Simulation summary

## gaseous Si(OEt)4, name: tetraethoxysilane (TEOS)
binary-encounter-Bethe (BEB) theory on Hartree-Fock orbitals with an ωB97M-V threshold results
remark: not checked against measurements
total electron-impact ionization cross section at 12 eV: 0.365 Å²
total electron-impact ionization cross section at 15 eV: 2.12 Å²
total electron-impact ionization cross section at 20 eV: 7.78 Å²
total electron-impact ionization cross section at 30 eV: 17.4 Å²
total electron-impact ionization cross section at 50 eV: 26.3 Å²
total electron-impact ionization cross section at 70 eV: 28.9 Å²

## gaseous SeS2, name: selenium disulfide
PBE0-D3(BJ)//ωB97X-D3(BJ) results
remark: not checked against measurements
adiabatic ionization energy (the cation is rearranged): 8.59 eV
vertical electron affinity: 2.53 eV
anion vertical detachment energy: 2.70 eV

## silicon (100) (clean p(2×2) asymmetric-dimer starting surface, HCl uptake 0.8 nm⁻²), recoil ejection of Cl from the surface, kick along the outward normal to the Cl atom, which has 1 Cl-Si bond to the surface and is outermost, 1.18 nm² cell at 0 K, one trajectory after a recoil of 5.064 eV
r2SCAN molecular dynamics results
magnetic moment within the Cl's atomic spheres (at 10.14 fs): 0.00 μB
magnetic moment within the Cl's atomic spheres (at 22.36 fs): 0.00 μB
magnetic moment within the Cl's atomic spheres (at 35.56 fs): 0.00 μB
magnetic moment within the Cl's atomic spheres (at 53.16 fs): 0.28 μB
magnetic moment within the Cl's atomic spheres (at 75.16 fs): 0.40 μB

## the aqueous equilibrium [Ru(HO2)2(H2O)4]⁺ + HO2⁻ ⇌ [Ru(HO2)3(H2O)3] + H2O, ligand, in any protonation state: peroxide
ωB97M-V/C-PCM//B3LYP-D4 with no outer waters results
remark: the same calculation in ωB97M-V/SMD missed its lab check
log10 of the binding constant at 25 °C: 21.6

## otherwise H-covered Si(001)-2×1, reaction BH2* + H* → BH* + H2(g) (elimination from an adsorbed fragment; the group's H leaves with the other site's H) at the two atoms of one dimer (Ge-BH2 and Ge-H), 2.36 nm² cell
r2SCAN+rVV10 results
remark: not checked against measurements; other bonds change too; the surface rearranged as it relaxed
activation barrier (from the start of the path): 1.57 eV
reverse barrier (from the adsorbed products): 0.15 eV

## step in which adsorbed Al(C2H5)3Br and adsorbed ScBr2 react to give adsorbed Al(C2H5)2Br and adsorbed Sc(C2H5)Br2 on Al/Sc-terminated Al3Sc(111)
harmonic transition-state theory on rev-vdW-DF2 results
remark: this method missed its lab check on barriers; the saddle is only one stage's, and another may be higher; DFT didn't follow the whole path
log10 of the forward rate constant in s⁻¹ (200 °C, per site at unit coverages): 8.7
log10 of the forward rate constant in s⁻¹ (300 °C, per site at unit coverages): 9.2
log10 of the forward rate constant in s⁻¹ (400 °C, per site at unit coverages): 9.6
log10 of the backward rate constant in s⁻¹ (300 °C, per site at unit coverages): 2.8

## gaseous Ru(allyl)Cl(CO)⁻, doublet, anion of: (allyl)(carbonyl)chlororuthenium
ωB97X-D3(BJ) results
zero-point energy: 2.153 eV

## W (space group Im-3m), C_i, under 1 bar each of CH4 and H2, if no compound forms
PBEsol on rescaled r2SCAN geometries results
remark: the same calculation in r2SCAN missed its lab check on heats of solution
log10 of the solubility in C atoms per host atom (100 °C): -33.8
log10 of the solubility in C atoms per host atom (400 °C): -16.3
log10 of the solubility in C atoms per host atom (800 °C): -7.9

## NH2N/Ir(111)
rev-vdW-DF2 results
net Bader charge on the adsorbate: -0.37 e
work function change on adsorption (one adsorbate per 1.03 nm²): -0.73 eV
highest harmonic wavenumber of the adsorbate: 3437 cm-1

## vacuum-separated Hf0.5Zr0.5O2 (001) slab containing 6 cation planes and constructed from the non-centrosymmetric orthorhombic structure (space group Pca2_1), polar axis c, Hf and Zr in alternate planes, with 2 HF taken up on each face per 26 Å² cell, faces named by its polarization as cut
r2SCAN+rVV10 results
remark: not checked against measurements; the film left that phase as it relaxed, and what it became depends on the search
excess energy per surface area (mean of both faces, relative to the crystal and free HF at 0 K): -1.012 J/m²
energy relative to the bulk monoclinic (P21/c) phase and free HF at 0 K: -239.2 meV per cation

## monoclinic (P21/c) HfO2 with Mg on 3.12% of the cation sites and compensating vacancies on 1.56% of the O sites, clamped to the polar phase's (111) plane at +2% biaxial strain, in its own lowest orientation, one quasi-random Hf31MgO63 cell
r2SCAN+rVV10 results
density: 10.274 g/cm³
effective polar phonon frequency: 339 cm-1

## AlN(10-10) passivated with one NH2 group on every outermost Al and one H atom on every outermost N, band of the N-H stretch of weakly hydrogen-bonded NH bonded to three Al (2 modes per cell) at the reacting site before the step N-H* + HfCl4 → N-HfCl3* + HCl, 0.9 nm² cell
HSE06-D3(BJ) results
harmonic wavenumber (intensity-weighted mean): 3355 cm-1

## hydroxylated (101) surface of α-cristobalite SiO2, 4.9 OH nm⁻², all single silanols, reaction O-Si(OEt)3* → O-Si(OH)(OEt)2* + CH2=CH2 (alkene elimination; following O-H* + Si(OEt)4 → O-Si(OEt)3* + EtOH; the grafted Si is bonded to one O of the surface), 1.63 nm² cell
rev-vdW-DF2//r2SCAN+rVV10 results
remark: not checked against measurements
reaction energy (to the separated products): 0.97 eV
reaction energy (to the separated products, at the best site found): 0.82 eV
reaction energy (to the adsorbed products, before desorption): 0.65 eV
desorption energy of the gaseous product: 0.31 eV

## the gas-phase dissociative ionization e⁻ + Ta(O)Me → TaMe + O⁺ + 2 e⁻
B2GP-PLYP-D3(BJ)//ωB97X-D3(BJ) results
remark: not checked against measurements
thermochemical threshold energy at 0 K: 21.77 eV

## amorphous In-Zn-O with In:Zn = 5:1, O atom (bonded to 3 In and 1 Zn; 2.89 Å from the defect) at an O vacancy holding one H (charge -1; as H on metal; the missing O was bonded to 3 In; nearest metals In at 1.9 Å, In at 2.0 Å, In at 2.4 Å, In at 2.7 Å and Zn at 4.0 Å)
r2SCAN results
remark: not checked against measurements; a learned potential made the glass; the structure isn't a minimum in HSE06; it may ionize in a larger cell; metals trap two of the electrons, and in HSE06 such forms are almost never as stable as charge +1; without the cell's charged background, about 0.2 eV higher per unit of positive charge; with the core hole its sign may differ
initial-state O 1s binding-energy shift (relative to its element's mean in the defect-free film): -0.36 eV
initial-state O 1s binding-energy shift (relative to the same atom without the defect): -0.10 eV

## scission of surface-bound Ru(CH3)(CO) into surface-bound Ru(CO) and CH3 on Ru(0001)
RPBE//rev-vdW-DF2 results
activation barrier from the adsorbed reactant: 0.65 eV